Computed values

| Formula | Space group | Theory | Result |
|---|---|---|---|
| ZrTi2Co | Cmcm | r2SCAN | average Bader volume per Zr atom 18.0 Å³; average Bader volume per Ti atom 13.6 Å³; average Bader volume per Co atom 21.9 Å³ |
| NiRhGa2 | P4/mmm | r2SCAN | average Bader volume per Ni atom 12.1 Å³; average Bader volume per Rh atom 16.2 Å³; average Bader volume per Ga atom 11.3 Å³ |
| RbAc5Te8 | I-4 | r²SCAN+rVV10 | average Bader volume per Rb atom 25.1 Å³; average Bader volume per Ac atom 26.9 Å³; average Bader volume per Te atom 43.2 Å³ |
| TaMo4S10 | P1 | r²SCAN+rVV10 | average Bader volume per Ta atom 12.0 Å³; average Bader volume per Mo atom 12.6 Å³; average Bader volume per S atom 20.9 Å³ |
| Tb5Ir4Ge10 | P4/mbm | r2SCAN | average Bader volume per Tb atom 16.8 Å³; average Bader volume per Ir atom 22.5 Å³; average Bader volume per Ge atom 19.0 Å³ |
| RbTl2CeI8 | P-1 | r²SCAN+rVV10 | average Bader volume per Rb atom 32.2 Å³; average Bader volume per Tl atom 31.8 Å³; average Bader volume per Ce atom 20.6 Å³; average Bader volume per I atom 47.7 Å³ |
| NaErCl4 | P2/c | r²SCAN+rVV10 | average Bader volume per Na atom 9.1 Å³; average Bader volume per Er atom 14.4 Å³; average Bader volume per Cl atom 33.2 Å³ |
| Ta6Nb3Au | P2_1/m | r2SCAN | average Bader volume per Ta atom 17.7 Å³; average Bader volume per Nb atom 16.8 Å³; average Bader volume per Au atom 22.2 Å³ |
| (BBrCl2)(BBr3) | Pm | r²SCAN+rVV10 | average Bader volume per B atom 4.4 Å³; average Bader volume per Br atom 37.6 Å³; average Bader volume per Cl atom 33.6 Å³ |
| Sc3P | Pnma | r2SCAN | average Bader volume per Sc atom 17.9 Å³; average Bader volume per P atom 28.8 Å³ |
| C12H12N4O7 | P2_1 | r²SCAN+rVV10 | average Bader volume per C atom 9.0 Å³; average Bader volume per H atom 5.1 Å³; average Bader volume per O atom 15.9 Å³; average Bader volume per N atom 9.7 Å³ |
| GaSe2 | P1 | r²SCAN+rVV10 | average Bader volume per Ga atom 14.5 Å³; average Bader volume per Se atom 30.0 Å³ |
| CeCuCd | P-62m | r2SCAN | average Bader volume per Ce atom 23.0 Å³; average Bader volume per Cu atom 20.5 Å³; average Bader volume per Cd atom 24.1 Å³ |
| Hf2Mn3Ni | R-3m | r2SCAN | average Bader volume per Hf atom 15.8 Å³; average Bader volume per Mn atom 15.0 Å³; average Bader volume per Ni atom 16.2 Å³ |
| KLi2Au2As2 | R-3m | r2SCAN | average Bader volume per K atom 21.9 Å³; average Bader volume per Li atom 3.6 Å³; average Bader volume per Au atom 29.1 Å³; average Bader volume per As atom 29.8 Å³ |
| Ca8Rh2Ir | Cm | r2SCAN | average Bader volume per Ca atom 19.0 Å³; average Bader volume per Rh atom 56.6 Å³; average Bader volume per Ir atom 53.0 Å³ |